Computed values

When a (001)-oriented fcc Rh surface (13.2 Å slab) is calculated with optB88-vdW, the work function Φ is 5.43 eV. As measured, Rh (fcc, Fm-3m) has a work function of 4.8 eV (photoelectric).
We ran PET-OMAD-S (machine-learned potential) on Ta substituting for Ti in TiNi4Cu3 (Fmmm) (1 in 4) and found that its energy of substitution is 0.48 eV.
We ran HISS on Pd_Cu (site 2 of 3) in MoCu5 (P4/mmm, #123) (on 1 of 45 sublattice sites) (remark: doubtful) and found that its average DOS within approximately ±0.4 eV of the Fermi level is 0.386 states/eV per atom.
We ran DD-RSH-CAM+SOC on As_Sb in InAl3Sb4 (I-42m, #121) (As doping level: 12.5%) and found that its computed widest band gap in the vicinity of the Fermi level is 1.110 eV and its computed E_gap (HOMO-LUMO) is 1.110 eV.
We ran DFT-PBEsol on a (10-10)-oriented Cu3Ge surface (P6_3/mmc, #194) (13.6 Å slab) and found that its surface energy γ is 1.21 J/m2.
We ran DFT-r2SCAN on neutral Si_Au in BaAu2SiSe4 (I222, #23) (32-atom supercell, elemental reference states) and found that its defect formation energy is 2.11 eV.
When neutral V_As (site 4 of 8) in GaAl3As4 (P3m1, #156) (64-site supercell) is calculated with DFT-r2SCAN (remark: doubtful), the net magnetic moment of the simulation cell (spin only) is 1 μB.
We ran DFT-r2SCAN on Ta substituting for Y in Mg2Y (I41/amd) (1 in 8) and found that its energy of substitution is 1.93 eV.